Calculated properties

When Be2Ge2AsP3 (space group C2) is calculated with DFT (r2SCAN), the shortest Be–P distance is 2.17 Å, the shortest Be–As distance is 2.25 Å and the shortest Ge–P distance is 2.33 Å. When Ge1 O5 Sr3 (space group No. 130) is calculated with DFT (r2SCAN), the shortest Ge–O distance is 1.76 Å and the shortest Sr–O distance is 2.44 Å. When MnGeS4 (space group C2/m) is calculated with r2SCAN+rVV10, the shortest Mn–S distance is 2.35 Å and the shortest Ge–S distance is 2.39 Å. When rock-salt hafnium(III) nitride (space group No. 225) is calculated with DFT (r2SCAN), the shortest Hf–N distance is 2.26 Å. When Ba2 Cu1 F6 (space group No. 64) is calculated with DFT (r2SCAN), the shortest Cu–F distance is 1.88 Å and the shortest Ba–F distance is 2.60 Å. We ran DFT (r2SCAN) on perovskite strontium hafnium sulfide and found that its shortest Hf–S distance is 2.52 Å and its shortest Sr–S distance is 2.97 Å. We ran r2SCAN+rVV10 on 1T-silicon ditelluride and found that its shortest Si–Te distance is 2.71 Å. We ran r2SCAN+rVV10 on Br8 Mg3 Pb1 (space group No. 166) and found that its shortest Mg–Br distance is 2.69 Å and its shortest Pb–Br distance is 2.96 Å. We ran DFT (r2SCAN) on NaCuTiS3 (space group Pnma) and found that its shortest Cu–S distance is 2.24 Å, its shortest Ti–S distance is 2.38 Å and its shortest Na–S distance is 2.85 Å. When Fe2 O9 Ru1 Sr3 (space group No. 164) is calculated with DFT (r2SCAN), the shortest Fe–O distance is 1.92 Å, the shortest Ru–O distance is 1.94 Å and the shortest Sr–O distance is 2.74 Å. We ran r2SCAN+rVV10 on Ni1 Pt1 Sr2 (space group No. 160) and found that its shortest Ni–Pt distance is 2.43 Å, its shortest Sr–Ni distance is 3.14 Å and its shortest Sr–Pt distance is 3.14 Å. When K2NiF4-type Ca2GeO4 (space group I4/mmm) is calculated with DFT (r2SCAN), the shortest Ge–O distance is 1.87 Å and the shortest Ca–O distance is 2.26 Å. When Au1 Se6 Tl1 (space group No. 2) is calculated with r2SCAN+rVV10, the dNN(Se–Se) is 2.34 Å, the shortest Au–Se distance is 2.44 Å and the shortest Tl–Au distance is 3.04 Å. We ran DFT (r2SCAN) on rock-salt SrO (space group Fm-3m) and found that its shortest Sr–O distance is 2.58 Å. When Ba1 F2 Fe2 O7 P2 (space group No. 59) is calculated with r2SCAN+U, the shortest P–O distance is 1.52 Å, the shortest Fe–O distance is 2.03 Å, the shortest Fe–F distance is 2.27 Å and the shortest Ba–O distance is 2.72 Å. When H-phase Ti2CS is calculated with DFT (r2SCAN), the shortest Ti–C distance is 2.16 Å and the shortest Ti–S distance is 2.51 Å.